Simulation summary

the Bethe-Salpeter equation for an X-ray absorption spectrum (on r2SCAN's bands) gives BiOS (Cmce) a S K-edge XANES first-peak cross section (BSE) of 0.35 Mb. r2SCAN+rVV10 gives BaAl2Sb2O7 (R32, #155) a bulk modulus B of 64 GPa. r²SCAN predicts that GeSi7 (P-43m, #215) has a density ρ of 2.73 g/cm³ and a formation energy with respect to competing phases of 3 meV per atom. fully quasi-harmonic phonons in HSE06 (with r2SCAN's k-mesh correction) gives InAlSb2 (P-4m2, #115) a HSE06 fully quasi-harmonic mean linear CTE at room temperature of 5.2 ppm/°C. Boltzmann equation in the hybrid HSE06 gives MnV2O5 (Cmcm) (remark: without scattering by spins) a lattice thermal conductivity anisotropy κ_max/κ_min at room temperature (HSE06) of 1.12, a lowest principal lattice thermal conductivity κ_lat at room temperature with the HSE06 hybrid functional of 8.38 W/mK and an average lattice thermal conductivity at room temperature from the Boltzmann transport equation (HSE06) of 9.02 W/mK. Boltzmann equation in r2SCAN+U, with P's mass set to 74.9 predicts that Cu5O2(PO4)2 (P-1, #2) (temperature: 300, mass of: P, mass: 74.9) (remark: without scattering by spins) has a κ_lat,b(300 K) from r²SCAN+U BTE calculations with the mass of one atomic species changed of 1.73 W/mK and a lattice thermal conductivity along the c axis at room temperature (BTE, r2SCAN+U, one element's mass altered) of 1.54 W/mK. r²SCAN gives Ba3Sn5 (Cmcm, #63) a net magnetization of 0.00 μB/atom. GGA-PBEsol gives the (201) surface of Ti2Mo2C3 (C2/m, #12) a specific surface energy of 2.65 J m-2. r2SCAN+rVV10 gives PbNd2Si2Se8 (C2/c, #15) a shear modulus of 12 GPa and a Young's modulus of elasticity of 34 GPa. r²SCAN gives Y3GaO (Pnma, #62) a net magnetization of 0.39 μB/atom. r²SCAN predicts that the (10-11) surface of HfFe6Ge6 (P6/mmm, #191) has a workfunction of 4.59 eV. fully quasi-harmonic phonons in HSE06 (with r2SCAN's k-mesh correction) predicts that spinel CuInSnS4 (Imma, #74) has a HSE06 fully quasi-harmonic mean linear CTE at room temperature of 15.0 ppm/°C. r²SCAN gives the (11-20) surface of rhombohedral NaNbO3 (R3c, #161) a specific surface energy of 1.12 J m-2. a model fitted to full electron-phonon transport (PBEsol, on bands fitted to HSE06's, with spin-orbit coupling) gives CdZnTe2 (I-42d, #122) a maximum p-type power factor of 15 μW/(cm K²). r2SCAN+DMFT at 600 K with a fixed double counting, paramagnetic, with an assumed rate for phonons predicts that Mn3FeRh2As3 (Amm2, #38) has a ρ (paramagnetic, DMFT, T = 600 K) of 215 μΩ-cm and a paramagnetic DMFT Seebeck coefficient at 600 K of -10 μV/K. Meep, on r2SCAN with the gap of HSE06 gives Gd2Ge2O7 (P1, #1) a wire-grid polarizer extinction ratio at 193 nm of 7.1 dB and a wire-grid polarizer transmittance at 193 nm of 63 %. r²SCAN gives Pd5CdAs (P4/mmm, #123) a net magnetization of 0.00 μB/atom. r2SCAN+rVV10 gives CdGa2GeAs4 (I-42m, #121) a density ρ of 5.47 g/cm³, a formation energy with respect to competing phases of 12 meV per atom and a cohesive energy of 3.24 eV/atom. r2SCAN+U gives Ba3V4O13 (C2/c, #15) a density ρ of 4.05 g/cm³ and a formation energy with respect to competing phases of 2 meV per atom. HSE predicts that CuInTeS (Cc) has a formation energy per atom of -0.51 eV/atom. HSEsol predicts that In2GeSe (I-42d, #122) has a calculated smallest direct gap of 0.46 eV, a density ρ of 5.52 g/cm³ and a formation energy with respect to competing phases of 28 meV per atom. r²SCAN predicts that FeC3O3S (P-1, #2) has a net magnetization of 0.00 μB/atom. phonons alone in PBEsol, with the spins held in order, at 300 K predicts that Co5Pt (C2/m, #12) has an electron mean free path due to electron-phonon scattering at room temperature of 50.3 nm and an intrinsic (phonon-limited) resistivity ρ at room temperature of 3.40 μΩ-cm. r2SCAN+U predicts that K2Ni3F8 (C2/m) has a formation energy per atom of -2.53 eV/atom.